Calculations on a neutral Nb-on-Te antisite (next to 3 W) in Nb1 Te4 W1 (space group P-6m2, hexagonal) (24-atom cell, from the pure elements) with PET-OMat-S (machine-learned potential) (remark: doubtful: it includes the strain energy of another functional's geometry) yield a defect formation enthalpy ΔHf of 2.86 eV. With DFT (LDA), we obtain for the (001) surface of MnP-type nickel monosilicide (space group Pnma, orthorhombic) (11.1 Å film) (remark: doubtful: it includes the strain energy of another functional's geometry) a γ_surf of 2.24 J m-2. Experiment gives SnSe (Fm-3m) a = 6.02 Å (halite, 298 K). Experiment gives SnSe (Pnma) a density of 6.18 g/cm³ (theoretical (fully dense) density). Calculations on rock salt tin(II) selenide (space group Fm-3m, cubic) with DFT-PBEsol yield a lattice parameter a of 5.945 Å, a D_calc of 6.248 g/cm³, a nearest-neighbor distance averaged over all atoms of 2.973 Å and a separation of the closest pair of atoms of 2.973 Å. With PBE+D3(BJ), we obtain for a sheet of GaS (space group R-3m) (1 layer) a hole effective mass (harmonic mean over directions) of 3.699 m_e. With PET-OMat-S (machine-learned potential), we obtain for the (010) surface of TaWGeSi3 (space group Amm2) (6.9 Å film) a γ_surf of 1.82 J m-2. In experiments on MgSiN2 (Pna21), the band gap is 5.6 eV (X-ray emission and absorption). With rev-vdW-DF2, we obtain for MgSiN2 (magnesium silicon nitride) (space group R-3m, rhombohedral) a calculated Eg of 4.20 eV. With DFT-PBEsol, we obtain for the (11-20) surface of Al1 In2 Sb3 (space group P3m1, trigonal) (9.1 Å film) an ionization energy of 4.70 eV. With PBE+D3(BJ), we obtain for a neutral S-on-Se antisite (next to 3 W) in Nb1 S2 Se2 W1 (space group P3m1, trigonal) (24-atom cell) (remark: doubtful) a mean density of states in a window of roughly ±0.4 eV centred on EF of 0.380 states/eV per atom. Calculations on a neutral N monovacancy (next to 4 Al) in Al2 N3 Sc1 (space group P63mc, hexagonal) (48-atom cell) with DFT-r2SCAN (remark: doubtful) yield a total magnetic moment per cell of 0.180 Bohr magnetons and a highest spin magnetic moment among all atomic sites of 0.012 Bohr magnetons. Calculations on the (110) surface of vacancy-ordered double perovskite Cs2SnCl6 (space group Fm-3m) (11.0 Å film) with DFT-PBEsol yield an electron affinity χ of 4.47 eV. With DFT-PBEsol, we obtain for the (100) surface of YNbO4 (space group P21) (15.3 Å film) a γ_surf of 1.05 J m-2. With DFT-PBE, we obtain for a neutral Ga-on-P antisite (site 4 of 4) in Al1 As2 Ga5 P4 (space group P3m1, trigonal) (36-atom cell, from the pure elements) a defect formation enthalpy ΔHf of 1.42 eV. Calculations on ordered CdIn0.5Ga1.5S4 (space group C2, monoclinic) with r2SCAN+D3(BJ) (remark: doubtful: it includes the strain energy of another functional's geometry) yield a ΔHf of -0.86 eV/atom. With MACE-MPA-0 (machine-learned potential), we obtain for Te-site Br (next to 4 Hg) in Cd1 Hg2 Te3 (space group P3m1, trigonal) (1 in 12) an energy of substitution of -0.28 eV. With DFT-PBE, we obtain for antifluorite dipotassium sulfide a calculated largest energy gap near the Fermi level of 2.350 eV and a calculated energy gap between occupied and unoccupied states of 2.350 eV. Calculations on the (100) surface of Hf3 O8 Si1 (space group Cmmm, orthorhombic) (9.9 Å film) with DFT-PBE yield an electron affinity χ of 4.55 eV. Calculations on the (11-20) surface of Au1 Cu1 Sn2 (space group P-3m1, trigonal) (8.6 Å film) with DFT-PBE yield a nearest-neighbor distance averaged over all atoms of 2.703 Å, a geometric slab thickness excluding atomic radii of 6.506 Å and a separation of the closest pair of atoms of 2.668 Å. Calculations on S-site P in a sheet of ordered Hf0.5Ti0.5SSe (1 in 12) with AM05 (remark: doubtful: it includes the strain energy of another functional's geometry) yield an energy of substitution of 2.30 eV. With DFT-r2SCAN, we obtain for BaSrAl4Ga4 (space group C2/m) (remark: doubtful: it includes the strain energy of another functional's geometry) a mixing energy relative to BaSrGa8 and BaSrAl8 in the C2/m structure of -54.84 meV per atom. With DFT-r2SCAN, we obtain for ScIn2Cu3O6 (space group C2/m) a V/N of 13.4 Å3/atom. Calculations on a neutral Al-on-Cu antisite in Al1 Cu1 Ni1 (space group P3m1, trigonal) (27-atom cell) with DFT-PBE yield a mean outward displacement of first-shell atoms from the defect site of 0.019 Å and a displacement d_max of the most displaced host atom of 0.057 Å. Calculations on an ultrathin sheet of Pt1 S1 Se1 (space group P21/m, monoclinic) (2 layers) with rev-vdW-DF2 yield an ionization energy of 5.22 eV. With MS2, we obtain for the (001) surface of Mo2 Si6 W1 (space group C222, orthorhombic) (6.6 Å film) a WF of 4.28 eV. Calculations on BaTeS2 (space group P-421m) with DFT-PBE yield an incompressibility of 33 GPa.